Compound; System; Functional; Remark; Result
otherwise hydrogen-terminated Si(110) surface; reaction Si2Cl6(g) → Si2Cl5* + Cl* (dissociative adsorption) at two bonded surface atoms (bare Si and bare Si), A_cell = 1.25 nm²; rev-vdW-DF2//r²SCAN+rVV10; not checked against measurements; "adsorption energy before reaction (negative if bound) -0.45 eV; reaction energy (from the separated reactants to the product) -2.16 eV"
fluorinated anatase TiO2(101), with 10.3 F per nm²; ligand transfer F* + SiCl2(CH3)2 → Cl* + SiFCl(CH3)2, which hands Cl to a top Ti atom (originally bonded to 4 O and 2 F), 1.16 nm² cell; rev-vdW-DF2//r²SCAN+rVV10; not checked against measurements; "adsorption energy before reaction (negative if bound) -0.30 eV; reaction energy (from the separated reactants to the separated products) -0.24 eV; reaction energy (from the separated reactants to the adsorbed products, before desorption) 0.28 eV"
α-cristobalite SiO2(101) surface with a single-silanol density of 4.9 nm⁻²; "reaction O-Hf(NEtMe)3* + H → O-Hf(NEtMe)2(NMeCHMe)* + H2 (hydrogen abstraction by a radical; following O-H* + Hf(NEtMe)4 → O-Hf(NEtMe)3* + HNEtMe; the grafted Hf is bonded to one O and one OH of the surface), in-plane supercell area 1.63 nm²"; ωB97M-V//r²SCAN+rVV10; not checked against measurements; "adsorption energy before reaction (negative if bound) 0.17 eV; reaction energy (from the separated reactants to the separated products) -0.45 eV; reaction energy (from the separated reactants to the separated products, at the best site found) -0.54 eV; reaction energy (from the separated reactants to the adsorbed products, before desorption) -0.51 eV; desorption energy of the gaseous product 0.05 eV"
Cl-covered Si(001)-2×1, with one Ge atom just under the site; "reaction H2(g) + Cl* → H* + HCl(g) (exchange with a surface group; the two bonds swap partners) at a surface Si atom, 2.36 nm² cell"; RPBE//r²SCAN+rVV10; not checked against measurements; "adsorption energy before reaction (negative if bound) 0.01 eV; reaction energy (from the separated reactants to the separated products) 0.51 eV; reaction energy (from the separated reactants to the adsorbed products, before desorption) 0.55 eV; desorption energy of the gaseous product -0.04 eV"
NH2/NH-terminated β-Si3N4(0001) (6.0 NH2/nm², 6.0 NH/nm²); etch step (*N)2(*NH)Si(OCH3) + H2O(g) → (*N)2Si(OCH3)(OH)···*NH2 (H2O adding across the Si-N back bond (to *NH)), A_cell = 1.50 nm²; rev-vdW-DF2//r²SCAN+rVV10; not checked against measurements; "adsorption energy before reaction (negative if bound) -0.48 eV; reaction energy (from the separated reactants to the product) 0.81 eV"
fluorinated α-Al2O3(0001), with 15.3 bridging F per nm²; etch step *AlF3 + HCl(g) → *AlF3-Cl + H (on 1 O) (HCl splitting its H-Cl bond), 1.37 nm² slab cell; r²SCAN+rVV10; not checked against measurements; adsorption energy before reaction (negative if bound) -0.15 eV